Q: What does HSE06 on r2SCAN geometries give for a Ga atom (neighbours O at 1.86, 1.90, 1.99 and 2.11 Å; nearest metal Ga at 2.92 Å; 1.92 Å from the defect) with the most spin in its sphere at an O vacancy with one H 3.1 Å away (charge 0; as H on metal; the missing O was bonded to 1 In and 2 Ga; the metals nearest to the vacant site are Ga at 1.9 Å, Ga at 2.2 Å, In at 2.2 Å, Ga at 2.6 Å and Ga at 3.5 Å) in amorphous In-Ga oxide (In:Ga = 1:1) (remark: a learned potential made the glass; it may ionize in a larger cell; this form is never the stable one in HSE06)?
A: The net s spin on the atom (in its PAW sphere) is 0.100 electrons, the net p spin on the atom (in its PAW sphere) is 0.088 electrons and the net d spin on the atom (in its PAW sphere) is 0.006 electrons.

Task: estimate the LAK on r2SCAN geometries result for an H atom (neighbours Ga at 1.52 Å (which has 3 O); nearest O at 2.62 and 2.70 Å) at an O vacancy holding one H (charge 0; as H on metal; the missing O was bonded to 3 Ga; nearest metals Ga at 1.5 Å, Ga at 2.9 Å, Ga at 3.1 Å, Ga at 3.2 Å and Ga at 3.3 Å) in a-GaZnO (Ga:Zn = 5:1) (remark: a learned potential made the glass; this form is never the stable one in HSE06).
Answer: net s spin on the atom (in its PAW sphere) 0.000 electrons

Task: estimate the LAK on r2SCAN geometries result for an O atom (neighbours Ga at 1.80 Å (which has 4 O), Ga at 1.95 Å (5 O), Ga at 2.12 Å (4 O); 2.65 Å from the defect) at an O vacancy holding one H (charge 0; as H on metal; the missing O was bonded to 1 In and 2 Ga; nearest metals Ga at 1.8 Å, Ga at 2.2 Å, In at 2.2 Å, Ga at 2.9 Å and Ga at 3.3 Å) in amorphous In-Ga oxide (In:Ga = 1:5) (remark: a learned potential made the glass; it may ionize in a larger cell; this form is never the stable one in HSE06).
Answer: net s spin on the atom (in its PAW sphere) 0.004 electrons and net p spin on the atom (in its PAW sphere) 0.037 electrons

Q: What does LAK on r2SCAN geometries give for an In atom (neighbours O at 2.12, 2.13 and 2.20 Å; H at 1.93 Å; nearest metal Ga at 2.85 Å; 1.93 Å from the defect) at an O vacancy holding one H (charge 0; as H on metal; the missing O was bonded to 2 In, 1 Ga and 1 Zn; nearest metals In at 2.0 Å, Zn at 2.2 Å, Ga at 2.4 Å, In at 2.9 Å and Ga at 3.5 Å) in non-crystalline In–Ga–Zn oxide with [In]:[Ga]:[Zn] = 2:3:1 (remark: a learned potential made the glass; it may ionize in a larger cell; this form is never the stable one in HSE06)?
A: The net s spin on the atom (in its PAW sphere) is 0.021 electrons, the net p spin on the atom (in its PAW sphere) is 0.055 electrons and the net d spin on the atom (in its PAW sphere) is 0.015 electrons.

Task: estimate the LAK on r2SCAN geometries result for an O atom (neighbours In at 2.14 Å (which has 5 O), In at 2.23 Å (6 O), In at 2.30 Å (6 O), In at 2.33 Å (4 O); 2.84 Å from the defect) at an O vacancy with one H 3.3 Å away (charge 0; as H on metal; the missing O was bonded to 1 In and 2 Zn; the metals nearest to the vacant site are In at 2.0 Å, In at 2.0 Å, In at 2.6 Å, In at 2.7 Å and In at 3.8 Å) in a-InZnO (In:Zn = 2:1) (remark: a learned potential made the glass; it may ionize in a larger cell; this form is never the stable one in HSE06).
Answer: net s spin on the atom (in its PAW sphere) 0.006 electrons and net p spin on the atom (in its PAW sphere) 0.050 electrons

Q: What does r2SCAN give for an In atom (neighbours O at 2.10, 2.12, 2.23, 2.24 and 2.26 Å; nearest metal Ga at 3.11 Å; 1.98 Å from the defect) at an O vacancy with one H 3.6 Å away (charge 0; as H on metal; the missing O was bonded to 1 In, 1 Ga and 2 Zn; the metals nearest to the vacant site are In at 2.0 Å, In at 2.0 Å, Zn at 2.1 Å, Ga at 2.6 Å and Zn at 3.3 Å) in non-crystalline In–Ga–Zn oxide with [In]:[Ga]:[Zn] = 1:1:2 (remark: a learned potential made the glass; it may ionize in a larger cell; this form is never the stable one in HSE06)?
A: The net s spin on the atom (in its PAW sphere) is 0.044 electrons, the net p spin on the atom (in its PAW sphere) is 0.029 electrons and the net d spin on the atom (in its PAW sphere) is 0.009 electrons.

Task: estimate the r2SCAN result for an H atom (neighbours Ga at 1.65 Å (which has 3 O), Zn at 1.76 Å (3 O); nearest O at 2.59 and 2.68 Å) at an O vacancy holding one H (charge 0; as H on metal; the missing O was bonded to 2 Ga and 1 Zn; nearest metals Zn at 1.7 Å, Ga at 1.9 Å, Ga at 1.9 Å, Ga at 3.1 Å and Zn at 3.3 Å) in amorphous In-Ga-Zn oxide (In:Ga:Zn = 1:2:1) (remark: a learned potential made the glass; it may ionize in a larger cell; this form is never the stable one in HSE06).
Answer: net s spin on the atom (in its PAW sphere) 0.034 electrons

Q: What does HSE06 on r2SCAN geometries give for an O atom (neighbours Zn at 1.90 Å (which has 2 O), In at 2.07 Å (5 O), In at 2.13 Å (5 O); 3.03 Å from the defect) at an O vacancy holding one H (charge 0; as H on metal; the missing O was bonded to 1 Ga and 3 Zn; nearest metals Zn at 1.5 Å, Zn at 1.9 Å, Zn at 2.3 Å, Ga at 2.5 Å and In at 3.6 Å) in non-crystalline In–Ga–Zn oxide with [In]:[Ga]:[Zn] = 1:3:6 (remark: a learned potential made the glass; it may ionize in a larger cell; this form is never the stable one in HSE06)?
A: The net s spin on the atom (in its PAW sphere) is 0.006 electrons and the net p spin on the atom (in its PAW sphere) is 0.037 electrons.